Formula & Space group & System & Theory & Remark & Result \\
\hline
titanium mononitride (TiN) & Fm$\bar{3}$m, cubic & freestanding nanowire (growth direction [111], diameter 0.48 nm), periodic Ti$_7$N$_7$ cell of 14 atoms, current parallel to the wire, at 300 K & PBEsol on rescaled r2SCAN geometries & not checked against measurements; another spin state competes & G$_{ball}$ 0.935 G₀; specific ballistic conductance G$_b$/A 0.405 ×10¹⁵ S/m²; ballistic conductance per unit area relative to bulk 0.304; σ/σ$_{bulk}$ (same constant τ) 0.0692; percentage of ballistic conductance carried by majority-spin electrons 54 % \\
C$_2$HF$_3$ + H channel of gas-phase CH$_2$FCF$_2$ dissociation & - & parent molecule: 1,1,2-trifluoroethyl radical & B2GP-PLYP-D3(BJ)//ωB97X-D3(BJ) & not checked against measurements & bond dissociation energy at 0 K 1.84 eV \\